Formula & Space group & Method & Result \\
\hline
TaNb14Sn & P4/mmm & r2SCAN & Im ε_inter at ħω = 0.5 eV 104; Im ε_inter at ħω = 0.75 eV 70; Im ε_inter at ħω = 1 eV 53; Im ε_inter at ħω = 1.25 eV 38; Im ε_inter at ħω = 1.5 eV 29; Im ε_inter at ħω = 2 eV 19 \\
Ti4InGaC2 & P-6m2, #187 & r2SCAN & Im ε_inter at ħω = 0.5 eV 26; Im ε_inter at ħω = 0.75 eV 31; Im ε_inter at ħω = 1 eV 23; Im ε_inter at ħω = 1.25 eV 19; Im ε_inter at ħω = 1.5 eV 19; Im ε_inter at ħω = 2 eV 22 \\
PdBiSb & P2_13, #198 & r2SCAN & Im ε_inter at ħω = 3 eV 14; Im ε_inter at ħω = 5 eV 4.6 \\
ZrAuGe2 & P4/nmm, #129 & r2SCAN & Im ε_inter at ħω = 0.5 eV 42; Im ε_inter at ħω = 0.75 eV 49; Im ε_inter at ħω = 1 eV 48; Im ε_inter at ħω = 1.25 eV 39; Im ε_inter at ħω = 1.5 eV 31; Im ε_inter at ħω = 2 eV 26 \\
NiPtZnAl & F-43m & r2SCAN & Im ε_inter at ħω = 0.5 eV 22; Im ε_inter at ħω = 0.75 eV 7.2; Im ε_inter at ħω = 1 eV 6.0; Im ε_inter at ħω = 1.25 eV 7.8; Im ε_inter at ħω = 1.5 eV 8.6; Im ε_inter at ħω = 2 eV 8.7 \\
V2MnRu5 & I4/mmm, #139 & r2SCAN & Im ε_inter at ħω = 0.5 eV 135; Im ε_inter at ħω = 0.75 eV 78; Im ε_inter at ħω = 1 eV 55; Im ε_inter at ħω = 1.25 eV 51; Im ε_inter at ħω = 1.5 eV 46; Im ε_inter at ħω = 2 eV 39 \\
ScPt5 & Cmmm, #65 & r2SCAN & Im ε_inter at ħω = 3 eV 16; Im ε_inter at ħω = 5 eV 8.9 \\
Zr2AgGa2 & C2/m, #12 & r2SCAN & Im ε_inter at ħω = 0.5 eV 53; Im ε_inter at ħω = 0.75 eV 45; Im ε_inter at ħω = 1 eV 37; Im ε_inter at ħω = 1.25 eV 29; Im ε_inter at ħω = 1.5 eV 23; Im ε_inter at ħω = 2 eV 15 \\
LaIrAuSn2 & P21/m & r2SCAN & Im ε_inter at ħω = 3 eV 10; Im ε_inter at ħω = 5 eV 7.4 \\
La2RhPd3Sn2 & P3m1, #156 & r2SCAN & Im ε_inter at ħω = 0.5 eV 66; Im ε_inter at ħω = 0.75 eV 21; Im ε_inter at ħω = 1 eV 15; Im ε_inter at ħω = 1.25 eV 10; Im ε_inter at ħω = 1.5 eV 10; Im ε_inter at ħω = 2 eV 10 \\
Ni5CuGa4 & P4/mmm, #123 & r2SCAN & Im ε_inter at ħω = 0.5 eV 39; Im ε_inter at ħω = 0.75 eV 20; Im ε_inter at ħω = 1 eV 21; Im ε_inter at ħω = 1.25 eV 16; Im ε_inter at ħω = 1.5 eV 14; Im ε_inter at ħω = 2 eV 11 \\
Sr4LaIn5 & P4/mmm, #123 & r2SCAN & Im ε_inter at ħω = 3 eV 6.1; Im ε_inter at ħω = 5 eV 4.5 \\
W2PdPt8 & C2/m, #12 & r2SCAN & Im ε_inter at ħω = 0.5 eV 151; Im ε_inter at ħω = 0.75 eV 94; Im ε_inter at ħω = 1 eV 68; Im ε_inter at ħω = 1.25 eV 57; Im ε_inter at ħω = 1.5 eV 45; Im ε_inter at ħω = 2 eV 31 \\
Ti3Mn2Ir & P4/mmm & r2SCAN & Im ε_inter at ħω = 0.5 eV 48; Im ε_inter at ħω = 0.75 eV 26; Im ε_inter at ħω = 1 eV 25; Im ε_inter at ħω = 1.25 eV 29; Im ε_inter at ħω = 1.5 eV 31; Im ε_inter at ħω = 2 eV 29 \\
Ta2NbRh & P4/mmm & r2SCAN & Im ε_inter at ħω = 0.5 eV 66; Im ε_inter at ħω = 0.75 eV 74; Im ε_inter at ħω = 1 eV 58; Im ε_inter at ħω = 1.25 eV 48; Im ε_inter at ħω = 1.5 eV 41; Im ε_inter at ħω = 2 eV 27 \\
MoP & I41md & r2SCAN & Im ε_inter at ħω = 0.5 eV 40; Im ε_inter at ħω = 0.75 eV 35; Im ε_inter at ħω = 1 eV 15; Im ε_inter at ħω = 1.25 eV 12; Im ε_inter at ħω = 1.5 eV 12; Im ε_inter at ħω = 2 eV 19 \\
Y2HfIr4Ga3 & P-4m2, #115 & r2SCAN & Im ε_inter at ħω = 3 eV 14; Im ε_inter at ħω = 5 eV 8.7 \\
Sr4Ag2In & R-3m, #166 & r2SCAN & Im ε_inter at ħω = 0.5 eV 40; Im ε_inter at ħω = 0.75 eV 40; Im ε_inter at ħω = 1 eV 46; Im ε_inter at ħω = 1.25 eV 28; Im ε_inter at ħω = 1.5 eV 16; Im ε_inter at ħω = 2 eV 6.0 \\
SrYMg4 & F-43m, #216 & r2SCAN & Im ε_inter at ħω = 0.5 eV 95; Im ε_inter at ħω = 0.75 eV 95; Im ε_inter at ħω = 1 eV 34; Im ε_inter at ħω = 1.25 eV 23; Im ε_inter at ħω = 1.5 eV 9.9; Im ε_inter at ħω = 2 eV 5.3 \\
BiSn2Te3 & Immm, #71 & r2SCAN+rVV10 & Im ε_inter at ħω = 3 eV 9.6; Im ε_inter at ħω = 5 eV 1.7 \\
GaSn4Te5 & Immm, #71 & r2SCAN+rVV10 & Im ε_inter at ħω = 0.5 eV 10; Im ε_inter at ħω = 0.75 eV 2.4; Im ε_inter at ħω = 1 eV 4.9; Im ε_inter at ħω = 1.25 eV 24; Im ε_inter at ħω = 1.5 eV 56; Im ε_inter at ħω = 2 eV 45 \\
ScTiTa2C4 & P2/m & r2SCAN & Im ε_inter at ħω = 0.5 eV 11; Im ε_inter at ħω = 0.75 eV 8.8; Im ε_inter at ħω = 1 eV 7.6; Im ε_inter at ħω = 1.25 eV 7.4; Im ε_inter at ħω = 1.5 eV 7.8; Im ε_inter at ħω = 2 eV 12 \\
HfNi5 & P6/mmm, #191 & r2SCAN & Im ε_inter at ħω = 0.5 eV 101; Im ε_inter at ħω = 0.75 eV 74; Im ε_inter at ħω = 1 eV 47; Im ε_inter at ħω = 1.25 eV 42; Im ε_inter at ħω = 1.5 eV 34; Im ε_inter at ħω = 2 eV 23 \\
La2BeSiN & P21/m & r2SCAN & Im ε_inter at ħω = 3 eV 7.7; Im ε_inter at ħω = 5 eV 7.3 \\